TiNb3C3 (R3m), (11-20) surface, 7.7 Å film / DFT-HSE06 / theoretical band gap 0.00 eV
monoclinic Ti2Mo6CN3 (C2), O_N center (next to 6 Mo), 1 out of 9 / DFT-HSE06 / D(E) averaged from about 0.4 eV below to about 0.4 eV above EF 0.360 states/eV per atom
tetragonal AgCl (P4_2/mnm), (100) surface plane, 10.6 Å thick film / PBEsol+D3(BJ) (remark: doubtful: it includes the strain energy of another functional's geometry) / specific surface energy 0.10 J/m²
trigonal NaCu4S4 (P-3m1) / DFT-PBEsol / lattice constant a 3.774 Å / unit-cell edge length c 12.02 Å; vs lab value: a = 3.83, c = 12.07 Å
cubic NbVMo2 (Fm-3m) / WC / D(E) averaged from about 0.2 eV below to about 0.2 eV above EF 0.678 states/eV per atom / mean Fermi speed 6.734 10⁵ m/s
tetragonal CeRh2Sn2 (P4/nmm), (100) surface plane, 8.8 Å thick film / DFT-PBEsol / work function φ 4.24 eV
L12 NbRu3, (311) surface plane, 7.0 Å thick film / DFT (LDA) / D(E) averaged from about 0.2 eV below to about 0.2 eV above EF 1.128 states/eV per atom
orthorhombic UPO4Cl (Cmcm) / PBEsol+U / net spin moment 0.29 Bohr magnetons per atom